SCAN predicts that LaY3Ag4O4 (I4mm) has a density of states within about 0.4 eV of the Fermi level of 0.191 states/eV per atom. LDA predicts that Ba1 Hf1 O6 Ti2 (P4/mmm) (remark: doubtful: it includes the strain energy of another functional's geometry) has a formation energy of -3.23 eV per atom. r2SCAN predicts that CaBe2Ge2-type UCo$_{2}$P$_{2}$ has a net magnetic moment of 0.48 μB per atom. r2SCAN predicts that Cr1 Si6 V2 (C222) (+1% biaxial strain parallel to (100)) has a volume of 12.4 Å³ per atom. PBEsol gives O12 Se3 W1 (C2) a computed band gap of 0.00 eV. r2SCAN predicts that Cr4 N3 (I4/mmm) has a formation energy of -0.48 eV per atom. HSE06 predicts that Ba1 Ca3 Se4 (Imma) has a density of 4.090 g/cm³, a mean distance to the nearest neighbour of 2.971 Å, a lattice constant a of 6.175 Å, a lattice constant b of 6.184 Å and a lattice constant c of 24.39 Å. r2SCAN predicts that Hg5 S3 Se2 (Cm) has a lattice constant a of 14.17 Å, a lattice constant b of 4.271 Å, a lattice constant c of 10.46 Å, a density of 7.585 g/cm³, a mean distance to the nearest neighbour of 2.587 Å and a β of the conventional cell of 119.6 °. Measurements on Si0.5Ge0.5 (alloy, amorphous) find an optical gap of 1.45 eV (film, hydrogenated a-Si,Ge:H, about 50 at.% Ge, glow discharge, Tauc plot). PBEsol gives Ge1 Si1 (I$\bar{4}$m2) a computed band gap of 0.00 eV. rev-vdW-DF2 predicts that Mo1 Re1 S4 (P2$_{1}$/m) has a volume of 18.1 Å³ per atom. r2SCAN predicts that Al2 Mg1 Se4 (P$\bar{4}$2m) (P222 configuration) has an energy relative to the P-42m order of -0.023 meV/atom. PBEsol+DMFT gives Fe3 Mo1 Te4 (P$\bar{4}$3m) a largest lasting moment of a d shell in the paramagnet of 2.395 μB and a largest instantaneous moment of a d shell of 2.623 μB. Experiment gives unstrained Ag3 Sn1 (Pmmn) a band gap of 0 eV (a metal, no gap). PBEsol gives Ag3 Sn1 (P6$_{3}$/mmc) (+1.6% biaxial strain parallel to (10$\bar{1}$0)) a computed band gap of 0.00 eV. HSE06 gives Al1 Pt6 Zr1 (P4/mmm) a volume of 15.4 Å³ per atom. LDA gives Al1 As1 Ga1 P1 (Pmm2) (-3% (001) biaxial strain, out-of-plane dimension fixed) an energy relative to the unstrained cell of 23.10 meV/atom and a mean in-plane stress, positive in tension of -6.179 GPa. PBEsol gives Pb3 S1 Se2 (P$\bar{3}$m1) (+0.75% biaxial strain parallel to (0001)) a lowest optical phonon at the zone centre (negative if imaginary) of 43.98 cm⁻¹.